DFT results

DD-PBE0 predicts that self-trapped holes (a peroxide at charge +2) in amorphous In-Ga-Zn oxide (In:Ga:Zn = 1:3:6) (on atoms within a few Å of an O site at the top of the valence band, originally bonded to Zn at 1.87 Å, Zn at 1.91 Å, Zn at 1.92 Å) (remark: a learned potential made the glass; not checked against measurements, and a related check on crystals missed; a single hole may be bound too weakly; one site in one model) has an effective correlation energy U of -0.04 eV.

LAK on r2SCAN geometries gives an O atom (bonded to 2 Ga and 1 Zn; 3.91 Å from the defect) at interstitial H (charge -1; as H on metal; nearest metals In at 1.9 Å, In at 2.0 Å, Zn at 3.3 Å, Zn at 3.3 Å and Ga at 3.3 Å) in InGaZnO4 with an amorphous structure (remark: such values missed their lab check; a learned potential made the glass; usually not the lowest form at this charge) a quadrupole coupling C_Q of ¹⁷O of 5.22 MHz.

r2SCAN+rVV10 gives a 4-atom Mn cluster on monolayer MoS2 (lowest form found, unreacted with the surface) (remark: this method missed its lab check; rests on an intact structure that is metastable against reacting with the surface; its magnetic state differs between methods) a binding energy per atom against isolated adatoms (positive if bound) of 0.73 eV, an energy to detach one atom as an isolated adatom of 1.10 eV, a binding energy per atom against free atoms (positive if bound) of 1.78 eV and an energy to split into adsorbed clusters of 2 and 2 atoms of 1.52 eV.

harmonic transition-state theory on RPBE//rev-vdW-DF2 predicts that the reaction Mo(N(CH3)2)2(NH)* → Mo(N(CH3)2)2* + NH* on Mo/N-terminated β-Mo2N(001) has a log10 of the forward rate constant in s⁻¹ (200 °C) of 2.4, a log10 of the forward rate constant in s⁻¹ (300 °C) of 4.3, a log10 of the forward rate constant in s⁻¹ (400 °C) of 5.7 and a log10 of the backward rate constant in s⁻¹ (300 °C, per site at unit coverages) of 1.7.

r2SCAN+rVV10 gives the reaction Si-O + HF → Si-F + H-O of one molecule with one Si-O bond in amorphous SiO2 with one OH group to six Si (modelled as Si36O75H6) (at one 1.62 Å bond picked as typical, with the attacked Si bonded to 4 O, and the leaving O to 2 Si at an angle of 131° to the bond) (remark: this method missed its lab check on reaction energies; the glass is a bond-switching model; the attacked bond doesn't fully break) a free energy of reaction (each gas at 1 bar, 25 °C) of 0.64 eV, a free energy of reaction (each gas at 1 bar, 400 °C) of 1.23 eV and a free energy of reaction (each gas at 1 bar, 900 °C) of 2.00 eV.

r2SCAN+rVV10//rev-vdW-DF2 predicts that the (0001) surface plane of Ti5Si3 in P63/mcm (outer planes as cut: Ti2/Ti3Si3/Ti2/Ti3Si3 at depths of 0.0/1.3/2.6/3.8 Å) (remark: not checked against measurements) has a work function of 3.05 eV. In the lab, Ti5Si3 (P63/mcm) shows a work function of 3.71 eV.

r2SCAN on r2SCAN+rVV10 geometries predicts that an F atom (bonded to Al of the surface; accepting an H bond from O; one of 2 alike) of reacted ClF3 (split into ClFO (with O from the slab, with no bond to the surface) and 2 × F (on Al)) on a-Al2O3 with OH coverage of 7.2 nm⁻² (adsorbed at an areal density of 0.90/nm²) (remark: one small patch, and a learned potential made the glass; the surface is metastable, as it has a lower form; other products may be lower) has a Bader charge of F (ground state) of -0.82 e, a Bader charge of F (with the core hole, counting its charge) of -0.05 e, an adsorbate's gain of Bader electrons with the core hole (which overstates the charge transfer) of 0.17 and a range of the initial-state F 1s shifts over the like atoms (highest less lowest) of 0.21 eV.

RPBE//PBE0-D3(BJ) gives the gas-phase reaction SiH2F2 → SiHF + HF (remark: not checked against measurements) a reaction enthalpy at 298 K of 308.7 kJ/mol.

PBEsol on r2SCAN+rVV10 geometries gives N dopant on the O site at the 180° (100) domain wall in orthorhombic Pca2_1 HfO2 (with the tetragonal pattern reversed and the polar layers in register, charge -1, defect at (0.25, 0.25, 0.25) of the non-polar parent's cell, 4-fold O site, one defect per 51 Å² of wall, wall moving with oxygen crossing the cation plane) (remark: not checked against measurements) a barrier for the same area of wall without the defect of 0.103 eV.

PBE0-D3(BJ)//ωB97X-D3(BJ) predicts that the gas-phase dissociative ionization e⁻ + BH2(SMe) → BH2⁺ + SMe + 2 e⁻ (remark: not checked against measurements) has a thermochemical threshold energy at 0 K of 13.15 eV.

r2SCAN+rVV10//rev-vdW-DF2 predicts that the reaction SiN(C(CH3)(NCH3))(CH3)* → Me-amd* + Si* on Cu(111) (Me-amd: N,N'-dimethylacetamidinate) (remark: not checked against measurements) has a reaction energy (each species adsorbed separately) of 0.47 eV.

HISS gives the Re_Si defect in β-Si3N4 (M_tot = 2 μ_B at q = +1, M_tot = 1 μ_B at q = 0) (remark: such values missed their lab check) a vertical emission energy if radiative (electron capture at charge +1) of 3.41 eV, a vertical photoionization energy (electron release from charge 0) of 4.74 eV, a vertical emission energy if radiative (hole capture at charge 0) of 1.89 eV and a vertical photoionization energy (hole release from charge +1) of 3.22 eV.

r2SCAN meta-GGA predicts that interstitial O2 in an amorphous In–Ga–Zn oxide with atomic ratio In:Ga:Zn = 5:1:3 (at a site beside a void where it rests at charge 0 as a triplet O2 molecule, with O bonded to Zn at 2.47 Å, In at 2.64 Å, and O bonded to Zn at 2.40 Å) (remark: a learned potential made the glass; not checked against measurements, and a related check on crystals missed; one site in one model; includes a lasting rearrangement of the glass) has a transition level below conduction band (0/-1) of 0.78 eV.

scalar-relativistic LDA predicts that a free pair of neutral silicon and osmium atoms (lowest-energy state found, separate α and β spatial orbitals) (remark: unlike r2SCAN's) has a net number of unpaired spins (0.6 Å apart) of 0.00 and a net number of unpaired spins (0.8 Å apart) of 0.00.

ωB97M-V//ωB97X-D3(BJ) gives gaseous WCl3Br⁻ (anion of: bromotrichlorotungsten) a ground-state spin multiplicity of 4.

rev-vdW-DF2 predicts that the (100) facet of NiAl, Al-terminated, with adsorbed Al atoms (1.0 nm² surface supercell) (remark: not checked against measurements; lies above a mixture of thinner and denser layers in rev-vdW-DF2) has a mean formation energy per adsorbate (10.0 per nm², against Al(s)) of -0.17 eV.